{"formula": "α-cristobalite SiO2(101) with 4.9 Si-CH3 per nm²", "case": "F atom (bonded to C of the surface) of reacted F2 (split into CH3F (with CH3 from the slab, with no bond to the surface) and F (on Si)), coverage 0.61 per nm²", "xc": "r2SCAN ΔSCF on r2SCAN+rVV10 geometries", "remark": "its lab check passed, but had no case like this; other products may be lower", "F 1s core-level binding energy (CLBE, from the surface's pre-adsorption vacuum level, aligned to one measured peak) [eV]": 691.45}